Relaxed structures from a DFT study of N on Se's site at the Se core of the 30° Shockley partial in ZnSe (F-43m)

They can include metastable forms and reference structures, such as a clean host or a free molecule. Learned potentials proposed many of the starting structures, and made any amorphous part.

The defect in the dipole's cell (NSe287Zn288, charge -1), relaxed in r2SCAN:
576
Lattice="21.4935 -19.6491 0.9503 20.2659 19.6491 -1.1305 0 0 16.0278" pbc="T T T"
Se 11.01 9.365 -0.537
Zn 27.239 10.267 -0.523
Se 27.245 12.692 -0.484
Se 15.685 6.096 -0.385
Se 22.655 6.126 -0.352
Zn 17.991 6.908 -0.352
Zn 24.944 6.974 -0.414
Se 17.986 9.374 -0.381
Se 24.937 9.413 -0.431
Zn 13.331 10.17 -0.441
Zn 20.297 10.202 -0.378
Se 13.355 12.653 -0.436
Se 20.315 12.659 -0.356
Zn 15.686 13.456 -0.365
Zn 22.633 13.498 -0.387
Zn 22.694 3.677 -0.273
Se 22.67 15.947 -0.318
Zn 18.078 16.758 -0.271
Se 25.235 -0.425 -0.07
Zn 20.525 0.391 -0.109
Zn 27.476 0.464 -0.096
Se 23.11 -3.682 0.095
Zn 25.414 -2.884 0.122
Zn 18.407 -2.845 0.09
Se 30.201 -3.632 0.233
Se 13.92 -6.95 0.327
Se 27.863 -6.952 0.25
Zn 30.185 -6.14 0.325
Zn 11.562 -2.835 0.259
Zn 9.304 -6.135 0.537
Se 9.29 -3.725 0.614
Zn 32.552 -2.919 0.573
Se 37.231 -3.723 0.659
Zn 4.734 -2.851 0.747
Se 39.69 -0.427 0.804
Se 4.814 -0.403 0.852
Se 32.762 -0.418 0.852
Zn 37.413 0.416 0.855
Zn 9.451 0.274 1.044
Zn 2.552 0.428 0.951
Se 37.581 2.865 1.057
Zn 5.136 3.671 1.191
Zn 33.079 3.799 1.202
Se 33.064 6.213 1.269
Zn 30.735 0.669 1.41
Se 9.832 2.756 1.362
Zn 7.527 6.885 1.398
Se 30.75 3.034 1.452
Zn 12.216 3.457 1.544
Se 12.177 6 1.522
Zn 28.405 7.034 1.458
Se 28.407 9.455 1.469
Zn 26.092 13.515 1.532
Se 26.126 6.158 1.586
Zn 14.477 6.862 1.604
Se 14.492 9.35 1.569
Se 21.465 9.393 1.624
Zn 16.81 10.171 1.619
Zn 23.771 10.23 1.58
Se 16.839 12.642 1.638
Se 23.777 12.671 1.607
Se 16.944 2.836 1.712
Se 23.885 2.855 1.74
Zn 19.227 3.656 1.74
Zn 26.145 3.723 1.66
Se 19.181 6.116 1.661
Zn 21.479 6.941 1.65
Zn 19.162 13.472 1.653
Se 19.212 15.932 1.723
Zn 21.544 16.777 1.699
Se 14.856 -0.424 1.88
Se 21.751 -0.418 1.916
Se 28.701 -0.411 1.933
Zn 17.124 0.366 1.896
Zn 24.028 0.409 1.908
Se 24.258 -16.766 2.106
Zn 19.643 -15.941 2.132
Se 19.615 -3.678 2.093
Se 26.634 -3.677 2.147
Zn 21.907 -2.866 2.081
Zn 14.992 -2.847 2.112
Se 19.7 -13.489 2.207
Se 26.663 -13.506 2.225
Zn 22.028 -12.67 2.188
Se 22.039 -10.213 2.21
Zn 17.408 -9.362 2.242
Zn 24.363 -9.409 2.227
Se 17.369 -6.923 2.212
Se 24.351 -6.945 2.193
Zn 26.671 -6.154 2.237
Zn 19.676 -6.121 2.177
Zn 28.955 -2.9 2.192
Zn 15.122 -12.631 2.29
Se 29.02 -10.267 2.317
Se 15.102 -10.203 2.325
Se 31.353 -6.962 2.349
Zn 12.753 -6.115 2.331
Se 12.711 -3.706 2.274
Zn 31.343 -9.459 2.401
Zn 10.46 -9.378 2.48
Se 10.449 -6.962 2.528
Zn 33.688 -6.189 2.512
Se 33.732 -3.702 2.579
Zn 8.149 -2.821 2.622
Se 5.837 -3.707 2.734
Zn 36.088 -2.907 2.666
Se 36.232 -0.436 2.845
Zn 40.863 0.42 2.818
Se 1.382 -0.412 2.946
Zn 6.036 0.365 2.859
Zn 33.988 0.462 2.878
Se 8.245 -0.463 2.964
Zn 36.476 3.721 3.073
Se 6.275 2.839 3.195
Se 34.148 2.889 3.183
Zn 31.907 7.03 3.291
Zn 8.686 3.489 3.382
Se 8.679 6.024 3.404
Se 29.587 6.234 3.448
Zn 29.546 3.828 3.472
Zn 11.006 6.841 3.502
Se 11.009 9.347 3.463
Zn 27.238 10.264 3.485
Se 27.239 12.688 3.522
Se 13.441 2.787 3.627
Se 15.687 6.097 3.622
Zn 24.949 6.976 3.595
Se 17.986 9.379 3.627
Se 24.937 9.414 3.577
Zn 13.328 10.163 3.563
Zn 20.299 10.205 3.629
Se 13.354 12.647 3.569
Zn 15.685 13.454 3.641
Zn 22.634 13.5 3.62
Se 27.327 2.889 3.668
Zn 15.733 3.623 3.69
Zn 22.71 3.683 3.738
Se 22.66 6.131 3.657
Zn 17.993 6.914 3.656
Se 20.315 12.661 3.652
Se 22.671 15.948 3.691
Zn 18.077 16.758 3.735
Se 20.43 2.852 3.759
Se 11.45 -0.514 3.859
Se 18.309 -0.417 3.937
Se 25.23 -0.425 3.932
Zn 13.672 0.306 3.921
Zn 20.586 0.401 3.918
Zn 27.473 0.463 3.908
Se 20.77 -16.774 4.128
Zn 23.113 -15.948 4.112
Se 16.146 -3.677 4.146
Se 23.11 -3.681 4.1
Zn 18.433 -2.861 4.089
Zn 25.415 -2.883 4.128
Se 23.172 -13.488 4.19
Zn 18.564 -12.653 4.217
Zn 25.511 -12.687 4.221
Se 18.56 -10.206 4.241
Se 25.527 -10.217 4.237
Zn 20.879 -9.394 4.214
Se 20.854 -6.944 4.185
Zn 16.209 -6.11 4.229
Zn 23.165 -6.139 4.187
Se 30.2 -3.631 4.24
Se 16.244 -13.488 4.282
Zn 13.941 -9.38 4.338
Zn 27.861 -9.43 4.302
Se 13.913 -6.957 4.33
Se 27.861 -6.945 4.256
Zn 30.186 -6.139 4.333
Zn 11.576 -2.848 4.312
Se 11.626 -10.2 4.466
Zn 9.291 -6.127 4.55
Se 9.277 -3.722 4.61
Zn 32.552 -2.918 4.58
Se 37.231 -3.725 4.665
Zn 4.734 -2.851 4.757
Se 39.691 -0.427 4.812
Se 4.818 -0.402 4.876
Se 32.761 -0.418 4.86
Zn 37.415 0.416 4.862
Zn 2.554 0.426 4.963
Se 37.581 2.865 5.065
Zn 5.124 3.676 5.184
Zn 33.077 3.797 5.209
Se 33.063 6.21 5.277
Zn 30.732 0.667 5.417
Se 9.909 2.76 5.442
Zn 7.523 6.9 5.373
Se 30.748 3.032 5.46
Se 12.19 6.073 5.539
Zn 28.407 7.033 5.466
Se 28.407 9.453 5.476
Zn 26.096 13.52 5.539
Zn 12.225 3.582 5.593
Se 26.128 6.159 5.595
Zn 14.504 6.888 5.616
Se 14.5 9.368 5.577
Se 21.466 9.397 5.632
Zn 16.818 10.183 5.627
Zn 23.773 10.234 5.588
Se 16.841 12.651 5.645
Se 23.78 12.677 5.615
Se 16.946 2.847 5.728
Zn 26.15 3.724 5.668
Se 19.181 6.12 5.67
Zn 21.48 6.945 5.658
Zn 19.165 13.476 5.661
Se 19.213 15.935 5.731
Zn 21.544 16.779 5.707
Zn 10.306 0.27 5.781
Se 23.892 2.856 5.751
Zn 19.237 3.661 5.75
Se 21.774 -0.419 5.942
Se 28.696 -0.41 5.94
Zn 17.13 0.393 5.933
Zn 24.048 0.411 5.923
Se 14.862 -0.419 6
Se 24.252 -16.766 6.112
Zn 19.644 -15.938 6.14
Se 19.621 -3.68 6.104
Zn 21.915 -2.869 6.092
Se 19.699 -13.486 6.216
Se 26.662 -13.502 6.225
Zn 22.028 -12.67 6.198
Se 22.038 -10.212 6.22
Zn 24.362 -9.409 6.236
Se 17.377 -6.94 6.234
Se 24.349 -6.943 6.201
Zn 26.669 -6.154 6.247
Zn 19.681 -6.125 6.187
Se 26.632 -3.676 6.156
Zn 14.982 -2.853 6.156
Zn 28.953 -2.899 6.198
Zn 15.12 -12.634 6.298
Se 29.02 -10.259 6.314
Se 15.1 -10.207 6.332
Zn 17.411 -9.378 6.255
Zn 12.756 -6.142 6.348
Se 12.716 -3.729 6.301
Zn 31.348 -9.466 6.403
Se 31.355 -6.966 6.353
Zn 10.459 -9.386 6.487
Se 10.448 -6.969 6.531
Zn 33.689 -6.191 6.518
Se 33.733 -3.704 6.585
Zn 8.176 -2.853 6.644
Se 5.85 -3.697 6.742
Zn 36.089 -2.907 6.673
Zn 40.863 0.42 6.826
Se 8.23 -0.436 6.91
Se 36.232 -0.437 6.851
Zn 6 0.441 6.875
Zn 33.989 0.463 6.885
Se 1.382 -0.411 6.958
Zn 36.476 3.723 7.081
Se 6.286 2.884 7.193
Se 34.149 2.889 7.191
Zn 31.907 7.03 7.3
Zn 8.694 3.615 7.376
Se 8.672 6.1 7.401
Zn 29.546 3.827 7.48
Se 29.587 6.234 7.457
Zn 11.015 6.863 7.536
Se 11.011 9.364 7.476
Zn 27.238 10.264 7.493
Se 27.239 12.689 7.53
Se 15.689 6.105 7.635
Zn 24.95 6.976 7.602
Se 17.988 9.383 7.635
Se 24.937 9.414 7.584
Zn 13.332 10.17 7.575
Zn 20.3 10.208 7.638
Se 13.356 12.653 7.577
Zn 22.636 13.501 7.629
Se 13.449 2.818 7.654
Se 27.327 2.888 7.678
Zn 15.749 3.633 7.726
Zn 22.709 3.684 7.747
Se 22.661 6.132 7.664
Zn 17.995 6.919 7.669
Se 20.317 12.663 7.66
Zn 15.687 13.456 7.65
Se 22.674 15.95 7.697
Zn 18.079 16.758 7.744
Se 20.43 2.853 7.77
Se 11.468 -0.468 7.949
Zn 20.59 0.403 7.937
Zn 27.474 0.463 7.921
Se 18.316 -0.416 7.954
Se 25.231 -0.423 7.951
Se 20.772 -16.773 8.135
Zn 23.115 -15.948 8.122
Se 23.109 -3.679 8.113
Zn 18.439 -2.86 8.103
Zn 25.415 -2.882 8.138
Zn 13.718 0.378 8.06
Se 23.176 -13.488 8.197
Zn 18.563 -12.65 8.229
Zn 25.517 -12.692 8.231
Se 25.53 -10.221 8.244
Zn 20.877 -9.392 8.224
Se 20.852 -6.941 8.198
Zn 16.212 -6.115 8.246
Zn 23.164 -6.137 8.197
Se 16.155 -3.683 8.164
Se 30.2 -3.632 8.245
Se 16.243 -13.486 8.291
Se 18.559 -10.203 8.26
Zn 13.942 -9.386 8.349
Zn 27.865 -9.441 8.312
Se 13.917 -6.964 8.345
Se 27.863 -6.952 8.263
Zn 30.186 -6.141 8.336
Zn 11.558 -2.868 8.31
Se 11.625 -10.2 8.475
Zn 9.296 -6.144 8.556
Se 9.277 -3.733 8.625
Zn 32.552 -2.919 8.586
Se 37.232 -3.723 8.673
Zn 4.738 -2.849 8.763
Se 39.691 -0.427 8.819
Se 4.831 -0.4 8.88
Se 32.762 -0.418 8.866
Zn 37.415 0.416 8.869
Zn 2.564 0.426 8.971
Zn 9.418 0.286 9.068
Se 37.581 2.865 9.071
Zn 5.138 3.67 9.209
Zn 33.079 3.8 9.217
Se 33.065 6.214 9.286
Zn 30.735 0.67 9.424
Se 9.836 2.763 9.383
Zn 7.528 6.887 9.415
Se 30.75 3.035 9.468
Zn 28.405 7.034 9.474
Se 28.407 9.455 9.484
Zn 26.094 13.517 9.55
Se 12.171 6.023 9.553
Se 26.126 6.158 9.603
Zn 14.477 6.868 9.63
Se 14.493 9.355 9.585
Se 21.466 9.394 9.639
Zn 16.811 10.173 9.637
Zn 23.772 10.231 9.596
Se 23.779 12.673 9.623
Se 16.943 2.838 9.747
Zn 12.222 3.49 9.667
Zn 26.146 3.724 9.677
Se 19.181 6.117 9.677
Zn 21.479 6.942 9.667
Se 16.84 12.644 9.653
Zn 19.164 13.473 9.669
Se 19.214 15.933 9.738
Zn 21.547 16.777 9.715
Se 23.887 2.855 9.761
Zn 19.225 3.657 9.761
Se 28.701 -0.411 9.948
Zn 24.03 0.41 9.939
Se 21.752 -0.415 9.971
Zn 17.127 0.37 9.96
Se 24.26 -16.766 10.119
Zn 19.644 -15.94 10.146
Se 19.616 -3.674 10.121
Zn 21.909 -2.865 10.104
Se 14.86 -0.413 10.101
Se 19.701 -13.489 10.222
Se 26.665 -13.507 10.239
Zn 22.029 -12.67 10.203
Se 22.04 -10.213 10.225
Zn 24.364 -9.409 10.241
Se 24.352 -6.945 10.206
Zn 19.675 -6.118 10.2
Se 26.634 -3.677 10.162
Zn 28.955 -2.9 10.205
Zn 14.99 -2.843 10.171
Zn 15.122 -12.629 10.308
Se 29.02 -10.266 10.33
Se 15.101 -10.201 10.345
Zn 17.407 -9.356 10.271
Se 17.366 -6.916 10.265
Zn 26.671 -6.154 10.251
Se 12.709 -3.707 10.306
Zn 31.342 -9.456 10.413
Se 31.353 -6.959 10.361
Zn 12.752 -6.116 10.35
Zn 10.46 -9.38 10.495
Se 10.448 -6.963 10.542
Zn 33.689 -6.188 10.526
Se 33.732 -3.702 10.592
Zn 8.157 -2.822 10.643
Se 5.842 -3.705 10.749
Zn 36.088 -2.906 10.68
Zn 40.867 0.419 10.832
Se 36.231 -0.436 10.858
Zn 6.069 0.362 10.889
Zn 33.988 0.463 10.891
Se 8.286 -0.466 11.012
Se 1.387 -0.413 10.962
Zn 36.477 3.722 11.088
Se 6.28 2.838 11.21
Se 34.149 2.89 11.198
Zn 31.909 7.037 11.307
Zn 8.692 3.486 11.41
Se 8.678 6.027 11.42
Zn 29.547 3.831 11.487
Se 29.589 6.238 11.463
Zn 10.999 6.861 11.528
Se 11.005 9.362 11.479
Zn 27.239 10.265 11.501
Se 27.245 12.69 11.538
Se 15.682 6.09 11.637
Zn 24.945 6.974 11.611
Se 17.986 9.373 11.642
Se 24.937 9.413 11.592
Zn 13.328 10.167 11.579
Zn 20.297 10.202 11.645
Se 13.354 12.651 11.583
Zn 22.634 13.498 11.636
Se 13.443 2.693 11.67
Se 27.329 2.89 11.685
Zn 15.679 3.609 11.729
Se 22.655 6.126 11.673
Zn 17.986 6.905 11.676
Se 20.316 12.659 11.667
Zn 15.685 13.455 11.656
Se 22.674 15.947 11.706
Zn 18.077 16.758 11.749
Se 20.418 2.846 11.778
Zn 22.697 3.677 11.756
Se 11.587 -0.482 11.931
Zn 27.477 0.464 11.925
Se 18.244 -0.403 12.02
Se 25.236 -0.426 11.954
Zn 20.526 0.395 11.964
Se 20.772 -16.775 12.141
Zn 23.115 -15.95 12.126
Se 23.112 -3.682 12.118
Zn 25.416 -2.884 12.145
Zn 18.405 -2.837 12.103
Se 23.174 -13.489 12.203
Zn 18.565 -12.653 12.233
Zn 25.512 -12.688 12.236
Zn 20.88 -9.392 12.23
Se 20.857 -6.942 12.202
Zn 23.167 -6.139 12.202
Se 16.113 -3.611 12.223
Se 16.245 -13.487 12.297
Se 18.563 -10.207 12.261
Se 25.529 -10.218 12.25
Zn 27.862 -9.43 12.316
Se 13.914 -6.94 12.35
Se 27.862 -6.945 12.269
Zn 30.186 -6.138 12.346
Zn 16.192 -6.043 12.273
Se 30.201 -3.63 12.253
Zn 13.943 -9.364 12.357
Zn 11.571 -2.824 12.362
Se 11.629 -10.192 12.482
Zn 13.865 0.029 12.459
Zn 9.299 -6.125 12.57
Se 9.283 -3.721 12.628
Zn 32.552 -2.918 12.594
Se 37.231 -3.724 12.679
Zn 4.738 -2.851 12.774
Se 39.69 -0.427 12.823
Se 4.829 -0.404 12.893
Se 32.762 -0.418 12.873
Zn 37.414 0.416 12.875
Zn 2.563 0.425 12.977
Se 37.582 2.865 13.078
Zn 5.127 3.672 13.199
Zn 33.079 3.8 13.223
Se 33.064 6.214 13.291
Zn 30.735 0.67 13.431
Zn 7.523 6.9 13.389
Se 9.919 2.756 13.454
Se 30.75 3.035 13.474
Zn 28.409 7.042 13.48
Se 28.417 9.464 13.49
Zn 12.251 3.585 13.579
Se 12.187 6.079 13.55
Se 26.13 6.161 13.608
Zn 14.499 6.888 13.625
Se 14.499 9.37 13.591
Se 21.46 9.381 13.646
Zn 16.817 10.181 13.641
Zn 23.766 10.227 13.602
Se 23.78 12.671 13.629
Zn 26.097 13.518 13.554
Se 16.892 2.762 13.731
Zn 26.147 3.726 13.682
Se 19.162 6.08 13.683
Zn 21.458 6.924 13.672
Se 16.841 12.649 13.659
Zn 19.164 13.475 13.674
Se 19.212 15.934 13.744
Zn 21.543 16.778 13.72
Zn 10.354 0.255 13.818
Se 23.889 2.856 13.765
Zn 19.172 3.603 13.762
Zn 16.705 0.241 13.944
Zn 24.037 0.41 13.937
N 14.905 -0.462 14.039
Se 21.765 -0.423 13.956
Se 28.701 -0.41 13.955
Se 24.254 -16.768 14.126
Se 19.61 -3.673 14.117
Zn 21.901 -2.872 14.105
Zn 19.645 -15.941 14.153
Se 19.701 -13.489 14.228
Se 26.662 -13.505 14.239
Zn 22.03 -12.67 14.211
Se 22.041 -10.214 14.233
Zn 24.365 -9.41 14.25
Se 17.376 -6.928 14.246
Se 24.352 -6.945 14.215
Zn 19.678 -6.111 14.2
Se 26.635 -3.678 14.17
Zn 28.955 -2.899 14.213
Zn 14.956 -2.414 14.162
Zn 15.121 -12.629 14.312
Se 29.019 -10.258 14.329
Se 15.102 -10.201 14.346
Zn 17.409 -9.364 14.268
Zn 26.672 -6.155 14.261
Se 12.786 -3.656 14.316
Zn 31.345 -9.46 14.42
Se 31.354 -6.961 14.369
Zn 12.785 -6.07 14.364
Zn 10.47 -9.361 14.501
Se 10.476 -6.941 14.546
Zn 33.689 -6.189 14.533
Se 33.733 -3.702 14.599
Zn 8.182 -2.851 14.664
Zn 36.088 -2.907 14.687
Se 5.853 -3.699 14.757
Zn 40.86 0.42 14.838
Se 8.252 -0.437 14.923
Se 36.232 -0.436 14.865
Zn 6.019 0.435 14.893
Zn 33.989 0.463 14.898
Se 1.378 -0.412 14.965
Zn 36.476 3.722 15.094
Se 6.287 2.881 15.208
Se 34.149 2.889 15.204
Zn 31.908 7.036 15.312
Zn 8.696 3.609 15.372
Se 8.672 6.097 15.414
Zn 29.546 3.83 15.493
Se 29.588 6.237 15.47
Zn 11.014 6.864 15.543
Zn 13.914 0.209 15.593
Se 13.462 2.739 15.603
Se 27.328 2.89 15.69
Zn 15.725 3.623 15.699
Se 20.415 2.844 15.775
Se 18.249 -0.418 15.903
Se 11.546 -0.436 15.957
Se 20.772 -16.774 16.149
Zn 23.115 -15.949 16.135
Se 16.12 -3.633 16.111
Se 23.176 -13.489 16.211
Zn 18.564 -12.653 16.239
Zn 25.517 -12.692 16.244
Zn 20.879 -9.392 16.235
Se 20.855 -6.942 16.206
Zn 16.199 -6.059 16.233
Zn 23.165 -6.138 16.209
Se 16.244 -13.487 16.302
Se 18.562 -10.207 16.265
Se 25.53 -10.221 16.258
Zn 27.865 -9.441 16.327
Zn 13.944 -9.372 16.359
Se 11.628 -10.193 16.488
